Ra2LaReO6 (Fm-3m) by DFT-HSE06 => ρ 8.91 g/cm^3, formation energy ΔE<sub>cp</sub> relative to the most competing phases -20 meV atom⁻¹
hexagonal YAlO3 (P63/mmc) by optB86b-vdW => ρ 4.60 g/cm^3, formation energy ΔE<sub>cp</sub> relative to the most competing phases 116 meV atom⁻¹ [experiment: YAlO3 (orthorhombic, Pnma): density 5.35 g/cm³ (single crystal, undoped)]
ReCoO4 (Cmmm) by r2SCAN+U => ρ 7.93 g/cm^3
RbTaOF4 (Immm) by r2SCAN+rVV10 => ρ 4.24 g/cm^3, cohesive energy (E<sub>coh</sub>) 5.62 eV/atom
Ni<sub>3</sub>Zr<sub>2</sub>Si (P6<sub>3</sub>/mmc) by DFT-r2SCAN => ρ 7.65 g/cm^3, formation energy ΔE<sub>cp</sub> relative to the most competing phases 52 meV atom⁻¹, cohesive energy (E<sub>coh</sub>) 5.64 eV/atom, DOS at E<sub>F</sub> 0.77 per eV per atom
Ir3TmB3 (P6_3/m) by DFT-PBE => ρ 14.26 g/cm^3, formation energy ΔE<sub>cp</sub> relative to the most competing phases 121 meV atom⁻¹, DOS at E<sub>F</sub> 0.38 per eV per atom
CuCa<sub>2</sub>Si<sub>3</sub> (Pmma) by DFT-PBE => ρ 3.09 g/cm^3, formation energy ΔE<sub>cp</sub> relative to the most competing phases 6 meV atom⁻¹, cohesive energy (E<sub>coh</sub>) 4.01 eV/atom, DOS at E<sub>F</sub> 0.23 per eV per atom
ordered Ge<sub>1.5</sub>Si<sub>0.5</sub>I<sub>3</sub> (P3m1) by r2SCAN+rVV10 => ρ 4.91 g/cm^3, formation energy ΔE<sub>cp</sub> relative to the most competing phases 54 meV atom⁻¹, cohesive energy (E<sub>coh</sub>) 2.81 eV/atom
TaRhHg<sub>2</sub>O<sub>6</sub> (R3) by DFT-r2SCAN => ρ 9.86 g/cm^3, cohesive energy (E<sub>coh</sub>) 4.52 eV/atom
Lu2CoGaO6 (P21/c) by r2SCAN+U => ρ 9.25 g/cm^3, formation energy ΔE<sub>cp</sub> relative to the most competing phases 29 meV atom⁻¹
FeSr<sub>4</sub>O<sub>5</sub> (Cmcm) by r2SCAN+U => ρ 4.92 g/cm^3, formation energy ΔE<sub>cp</sub> relative to the most competing phases 43 meV atom⁻¹
MgAgAs-type SnAuSc by DFT-r2SCAN => ρ 8.87 g/cm^3, formation energy ΔE<sub>cp</sub> relative to the most competing phases -167 meV atom⁻¹, cohesive energy (E<sub>coh</sub>) 4.42 eV/atom
MgSrF<sub>4</sub> (Cmc2<sub>1</sub>) by DFT-r2SCAN => ρ 3.92 g/cm^3, formation energy ΔE<sub>cp</sub> relative to the most competing phases 18 meV atom⁻¹, cohesive energy (E<sub>coh</sub>) 5.19 eV/atom [experiment: MgSrF4 (Cmcm): density 3.9 g/cm³ (X-ray density, X-ray powder diffraction)]
CuBaSeF (P4/nmm) by r2SCAN+rVV10 => ρ 6.19 g/cm^3, formation energy ΔE<sub>cp</sub> relative to the most competing phases -31 meV atom⁻¹, cohesive energy (E<sub>coh</sub>) 4.76 eV/atom
InLuF<sub>6</sub> (R-3) by r2SCAN+U => ρ 4.92 g/cm^3
ordered AuI<sub>0.75</sub>Cl<sub>0.25</sub> (Imm2) by rev-vdW-DF2 => ρ 7.70 g/cm^3, formation energy ΔE<sub>cp</sub> relative to the most competing phases 46 meV atom⁻¹
TiNbO2 (R-3m) by DFT-r2SCAN => ρ 6.08 g/cm^3, formation energy ΔE<sub>cp</sub> relative to the most competing phases 53 meV atom⁻¹, cohesive energy (E<sub>coh</sub>) 6.68 eV/atom, DOS at E<sub>F</sub> 0.43 per eV per atom
BeOs<sub>2</sub>Re<sub>2</sub>W<sub>2</sub>B<sub>2</sub> (Pbcn) by DFT-r2SCAN => ρ 17.99 g/cm^3, cohesive energy (E<sub>coh</sub>) 7.27 eV/atom, DOS at E<sub>F</sub> 0.40 per eV per atom
U<sub>3</sub>WO<sub>12</sub>H<sub>3</sub> (R3) by r2SCAN+U => ρ 7.22 g/cm^3
CrCo<sub>2</sub>LiO<sub>4</sub> (P2/m) by r2SCAN+U => ρ 5.50 g/cm^3
NaPN<sub>2</sub> (Pna2<sub>1</sub>) by DFT-r2SCAN => ρ 3.15 g/cm^3, formation energy ΔE<sub>cp</sub> relative to the most competing phases 19 meV atom⁻¹, cohesive energy (E<sub>coh</sub>) 4.30 eV/atom
ordered Rb<sub>0.5</sub>Li<sub>0.5</sub>OsO<sub>3</sub> (P6<sub>3</sub>/mcm) by DFT-r2SCAN => ρ 6.05 g/cm^3, cohesive energy (E<sub>coh</sub>) 5.00 eV/atom
ordered Cs<sub>0.5</sub>Rb<sub>0.5</sub>CaH<sub>3</sub> (Fm-3m) by DFT-PBE => ρ 2.63 g/cm^3, formation energy ΔE<sub>cp</sub> relative to the most competing phases 16 meV atom⁻¹, cohesive energy (E<sub>coh</sub>) 2.28 eV/atom
U<sub>2</sub>CeO<sub>6</sub> (C2/c) by r2SCAN+U => ρ 9.67 g/cm^3, formation energy ΔE<sub>cp</sub> relative to the most competing phases 11 meV atom⁻¹, DOS at E<sub>F</sub> 0.36 per eV per atom
Ta<sub>2</sub>Ti<sub>3</sub>N<sub>6</sub> (C2/m) by DFT-PBEsol => ρ 8.68 g/cm^3, DOS at E<sub>F</sub> 0.33 per eV per atom
Mn<sub>4</sub>Li<sub>7</sub>N<sub>8</sub> (P3m1) by DFT-r2SCAN => ρ 3.94 g/cm^3, formation energy ΔE<sub>cp</sub> relative to the most competing phases 43 meV atom⁻¹, cohesive energy (E<sub>coh</sub>) 3.85 eV/atom, DOS at E<sub>F</sub> 0.27 per eV per atom
Al<sub>6</sub>CoSr<sub>2</sub> (Fm-3m) by DFT-PBE => ρ 3.60 g/cm^3, cohesive energy (E<sub>coh</sub>) 3.40 eV/atom, DOS at E<sub>F</sub> 0.42 per eV per atom
CrO (C2) by r2SCAN+U => ρ 5.19 g/cm^3, formation energy ΔE<sub>cp</sub> relative to the most competing phases 231 meV atom⁻¹
KTcO<sub>5</sub>P (C2/m) by DFT-r2SCAN => ρ 4.15 g/cm^3, cohesive energy (E<sub>coh</sub>) 5.23 eV/atom
Fe<sub>2</sub>Y (P6<sub>3</sub>/mmc) by DFT-PBE => ρ 6.87 g/cm^3, formation energy ΔE<sub>cp</sub> relative to the most competing phases 21 meV atom⁻¹, cohesive energy (E<sub>coh</sub>) 4.72 eV/atom, DOS at E<sub>F</sub> 1.17 per eV per atom
Na2BaFeV2O8 (P-3m1) by r2SCAN+U => ρ 4.06 g/cm^3, formation energy ΔE<sub>cp</sub> relative to the most competing phases -14 meV atom⁻¹
PdTeSe (P3m1) by DFT-r2SCAN => ρ 7.70 g/cm^3, formation energy ΔE<sub>cp</sub> relative to the most competing phases 7 meV atom⁻¹, cohesive energy (E<sub>coh</sub>) 3.29 eV/atom, DOS at E<sub>F</sub> 0.42 per eV per atom